Simulation summary

PtS2, sheet / HSE03 / VBM depth below vacuum: 6.83 eV
1T-HfS2 [P-3m1], 2D slab, 1 ML / DFT (LDA) / VBM depth below vacuum: 6.49 eV
monoclinic MgCdCl4 [P2/c], 2D slab, N = 2 layers / DFT (LDA) / VBM depth below vacuum: 8.12 eV
orthorhombic MgGeN2 (1 0 0) surface [Pna21], thickness t = 13.9 Å / DFT (LDA) / VBM depth below vacuum: 4.94 eV
monoclinic Sb4Se3Te3 [Pm], 2D slab, N = 2 layers / PBE+D3(BJ) (remark: doubtful) / VBM depth below vacuum: 5.19 eV
rhombohedral GeBi2Se4 [R3m], 2D slab, 1 ML / r2SCAN+rVV10 (remark: doubtful) / VBM depth below vacuum: 5.00 eV
rock-salt BaS [Fm-3m], (110) surface, 11.2 Å film / DFT-PBE / VBM depth below vacuum: 3.57 eV; vs lab value: BaS (cubic, Fm-3m): ionisation energy 4.9 eV (298 K, photoelectric threshold)
orthorhombic InGa2P2As (1 0 0) surface [Imm2], thickness t = 6.1 Å / BLYP / VBM depth below vacuum: 4.77 eV